r2SCAN predicts that a neutral Ba interstitial in Ba2SrPd9 (C2/m) (36-atom cell, from the pure elements) has a ΔEf of 1.73 eV.
r²SCAN+D3(BJ) gives a neutral germanium vacancy (V_Ge) in tetragonal MgRh4Zn2Ge (P4/mmm) (32-atom supercell, referenced to the pure elements) a ΔEf of 4.17 eV.
PBEsol gives a neutral Sb vacancy in Ca2Pd3Sb2 (C2/m) (28-atom cell, from the pure elements) a ΔEf of 2.31 eV.
LDA predicts that a neutral sulfur vacancy (V_S) (site 4 of 4) in trigonal SnPt2S4Se2 (P3m1) (36-atom supercell, referenced to the pure elements) (remark: doubtful: it includes the strain energy of another functional's geometry) has a ΔEf of 2.47 eV.
MACE-MPA-0 (machine-learned potential) gives a neutral phosphorus vacancy (V_P) (6-fold site) in hexagonal ScRu6P4 (P-6m2) (33-atom supercell, referenced to the pure elements) a ΔEf of 3.49 eV.
PBEsol gives a neutral lithium vacancy (V_Li) in tetragonal LiF (I4/mmm) ((001) biaxial strain ε = -1.6%, 32-atom cell, F-rich limit) a ΔEf of 0.85 eV.
r2SCAN predicts that a neutral barium vacancy (V_Ba) in hexagonal BaPtTe (P63/mmc) (24-atom supercell, referenced to the pure elements) (remark: doubtful) has a ΔEf of 3.74 eV.
AM05 predicts that a neutral sulfur vacancy (V_S) in tetragonal FeCo2S4 (I41/amd) (28-atom supercell, referenced to the pure elements) (remark: doubtful: it includes the strain energy of another functional's geometry) has a ΔEf of 3.39 eV.
PBEsol predicts that a neutral tellurium vacancy (V_Te) (site 1 of 6) in triclinic CdHg5Te6 (P1) (24-atom supercell, referenced to the pure elements) has a ΔEf of 1.36 eV.
r2SCAN predicts that neutral interstitial boron (B_i) in B2 LaTl (La-rich case, periodic cell with 32 atoms) has a ΔEf of 1.13 eV.
r2SCAN gives neutral interstitial copper (Cu_i) in rhombohedral Cd4Zn3S5Te2 (R3m) (42-atom supercell, referenced to the pure elements) a ΔEf of 1.89 eV.
PET-MAD-S 1.6 (machine-learned potential) predicts that a neutral Ge-on-Ti antisite in TiRuGe (Pnma) (24-atom cell, from the pure elements) has a ΔEf of 2.45 eV.
SevenNet-l3i5 (machine-learned potential) gives a neutral silver-on-copper antisite (Ag_Cu) in orthorhombic AuAgCu2 (Pmmm) (32-atom supercell, referenced to the pure elements) a ΔEf of 0.13 eV.
PBEsol gives a neutral zirconium-on-gallium antisite (Zr_Ga) in tetragonal ScZrRuGa (P4mm) (32-atom supercell, referenced to the pure elements) a ΔEf of 1.72 eV.
r2SCAN predicts that a neutral aluminum vacancy (V_Al) (site 1 of 4) in trigonal Mg3LaAl8 (P3) (36-atom supercell, referenced to the pure elements) has a ΔEf of 0.66 eV.
r2SCAN gives a neutral indium vacancy (V_In) in tetragonal InAl3P4 (P-4m2) (64-atom supercell, referenced to the pure elements) a ΔEf of 4.50 eV.
PET-OMat-S (machine-learned potential) predicts that a neutral germanium-on-tin antisite (Ge_Sn) (site 1 of 2) in rhombohedral SnGe3 (R3m) (Ge-rich case, periodic cell with 32 atoms) has a ΔEf of 0.09 eV.
r²SCAN+rVV10 predicts that a neutral cobalt vacancy (V_Co) (next to 4 Al and 4 Hf) in trigonal HfCo3Al2 (P-3m1) (36-atom supercell, referenced to the pure elements) (remark: doubtful: it includes the strain energy of another functional's geometry) has a ΔEf of 1.03 eV.
SevenNet-l3i5+D3(BJ) (machine-learned potential) gives a neutral nitrogen vacancy (V_N) (site 3 of 8) in monoclinic In4GaAl3N8 (Cm) (32-atom supercell, referenced to the pure elements) a ΔEf of 4.37 eV.
PBEsol gives a neutral molybdenum-on-arsenic antisite (Mo_As) in hexagonal Mo2AsP (P-6m2) (36-atom supercell, referenced to the pure elements) a ΔEf of 3.94 eV.
HSE06+D3(BJ) gives a neutral niobium vacancy (V_Nb) in 2H-NbTe2 (Te-rich case, periodic cell with 24 atoms) (remark: doubtful: it includes the strain energy of another functional's geometry) a ΔEf of 1.55 eV.
HSE06 gives a neutral Hg vacancy in MgHgSeTe (Pmm2) (32-atom cell, from the pure elements) (remark: doubtful: it includes the strain energy of another functional's geometry) a ΔEf of 2.91 eV.
SG4 gives a neutral platinum vacancy (Vac_Pt) (site 1 of 5) in tetragonal TaVPt14 (P4/mmm) (32-atom supercell, referenced to the pure elements) a ΔEf of 1.19 eV.
SCAN gives a neutral selenium vacancy (V_Se) in monoclinic Cr5Te6Se2 (C2/m) (26-atom supercell, referenced to the pure elements) (remark: doubtful: it includes the strain energy of another functional's geometry) a ΔEf of 2.24 eV.
r2SCAN predicts that a neutral scandium vacancy (V_Sc) (3-fold site) in orthorhombic Sc5Ni2Sn (Fmmm) (32-atom supercell, referenced to the pure elements) has a ΔEf of 2.09 eV.
r2SCAN gives a neutral As vacancy (site 7 of 7) in InGa5AlAs7 (R3m) (42-atom cell, from the pure elements) (remark: doubtful) a ΔEf of 3.77 eV.
SevenNet-l3i5 (machine-learned potential) predicts that a neutral Ca vacancy (4-fold site) in Ca3Cu8Ga3 (P-1) (28-atom cell, from the pure elements) has a ΔEf of 2.31 eV.
PET-MAD-S 1.6 (machine-learned potential) predicts that a neutral silicon vacancy (V_Si) (next to 1 Ge and 3 Si) in orthorhombic GeSi3 (Pmmn) (Si-rich case, periodic cell with 32 atoms) has a ΔEf of 3.80 eV.
SevenNet-0 (machine-learned potential) predicts that a neutral platinum-on-tellurium antisite (Pt_Te) (site 1 of 2) in trigonal HfPt3Se6Te2 (P3m1) (36-atom supercell, referenced to the pure elements) (remark: doubtful: it includes the strain energy of another functional's geometry) has a ΔEf of 2.20 eV.
PBEsol gives a neutral tantalum vacancy (V_Ta) in orthorhombic TaCoSi (Pnma) (24-atom supercell, referenced to the pure elements) a ΔEf of 3.75 eV.
r2SCAN gives a neutral lithium vacancy (Vac_Li) (site 2 of 3) in triclinic Li3VOF5 (P1) (30-atom supercell, referenced to the pure elements) a ΔEf of 4.06 eV.
rev-vdW-DF2 gives a neutral rhenium antisite on the sulfur site (site 2 of 4) in TaNb₂ReS₈ (Imm2) (24-atom supercell, elemental reference states) (remark: doubtful: it includes the strain energy of another functional's geometry) a ΔEf of 4.70 eV.